DFT results

Within r2SCAN meta-GGA, Li₂ScZr₄Se₈ (space group C2/m) is found to have a second-highest principal plasma energy divided by the highest of 0.98, a solar absorptance of a flat surface of 61 %, a daylight transmittance at a film thickness of 200 nm of 3 %, a −Re(ε)/Im(ε) at a wavelength of 555 nm of 0.00, a reflectivity at 555 nm of 20 % and a difference in %R between polarizations (λ = 555 nm) of 6 points.
Within HSE06 with spin-orbit coupling, Tl₂O (space group R-3m) is found to have a ΔE_g (smallest vertical gap minus band gap, HSE06 with SOC) of 0.00 eV and a spin–orbit lowering of the HSE06 gap E_g of 0.10 eV.
alpha-ZrNI (space group Pmmn) was studied in HSE06 hybrid DFT, where its calculated energy band gap equals 2.16 eV.
the BaGe₂ (10-11) surface (space group P-3m1) was studied in r2SCAN meta-GGA, where its surface formation energy equals 0.57 J/m2.
Zn₃Ru₈Te₁₉ (space group Pmn2₁) was studied in r2SCAN+rVV10, where its bulk elastic modulus equals 100 GPa.
Within the bands' velocities (r2SCAN, with PBEsol's spin-orbit correction), WP (space group I4₁md) is found to have a Drude plasma frequency from r2SCAN, SOC-corrected where applicable of 4.26 eV.
CsSnSb (space group P6₃mc) was studied in HSE06 hybrid DFT, where its calculated minimum direct band gap equals 0.63 eV.
Within HSE06, of the electrons alone, at long wavelengths, LaZn3AlTi3O12 (space group R-3) is found to have a birefringence of 0.029 and an index of refraction of 2.254.
The (10-11) surface of ScMoC2 (space group P63/mmc) was studied in r2SCAN meta-GGA, where its surface formation energy equals 2.22 J/m2.
HfPd₂Au₃ (space group C2/m) was studied in r2SCAN meta-GGA, where its average volume per atom equals 16.8 Å³ per atom.
The (011) surface of Zn2I5Cl (space group Pmma) was studied in r2SCAN meta-GGA, where its surface formation energy equals 0.05 J/m2.
Y₇ScO₁₂ (space group R-3) was studied in HSE06 hybrid DFT, where its calculated energy band gap equals 5.93 eV.
the Hf₃TiNi₂ (311) surface (space group Fd-3m) (without spin polarization) was studied in r2SCAN meta-GGA, where its surface formation energy equals 2.19 J/m2.
Within r2SCAN meta-GGA, the MgSc₂S₄ thiospinel (210) surface is found to have a surface formation energy of 0.82 J/m2.
Within r2SCAN meta-GGA, LaBiHf₂O₇ (space group P3₁21) is found to have a bulk elastic modulus of 121 GPa.
the Ga₂Se₃ (130) surface (space group Cmc2₁) was studied in r2SCAN+rVV10, where its valence band maximum below the vacuum level equals 5.84 eV.
Within r2SCAN meta-GGA, RuBe₃ (space group P2₁/c) is found to have a shear modulus of 137 GPa and an E-modulus of 332 GPa.
Within r2SCAN meta-GGA, ThIrH (space group P-6m2) is found to have a density of 13.53 g cm⁻³, a ΔE vs. competing phases of 340 meV per atom, an E_coh of 5.62 eV atom⁻¹ and a density of states at the Fermi energy of 0.07 per eV per atom.
BaSnS₃ (space group Pnma) was studied in r2SCAN meta-GGA, where its bulk elastic modulus equals 52 GPa.
Within DFT (PBEsol), Nb₂O₃F₃ (space group I2₁3) is found to have a bulk elastic modulus of 118 GPa.
HfFe3 (space group P63/mmc) was studied in r2SCAN meta-GGA, where its net spin moment equals 1.52 μB per atom.
Mg3Ru3Al2B16 (space group P-62m) was studied in r2SCAN+rVV10, where its average volume per atom equals 9.1 Å³ per atom.
Within r2SCAN meta-GGA, η-Ta₂N₃ (space group Pnma) is found to have an enthalpy of formation of -1.24 eV atom⁻¹.
K₃Pb₅ThF₁₇ (space group P1) was studied in r2SCAN meta-GGA, where its shear modulus equals 18 GPa and its E-modulus equals 47 GPa.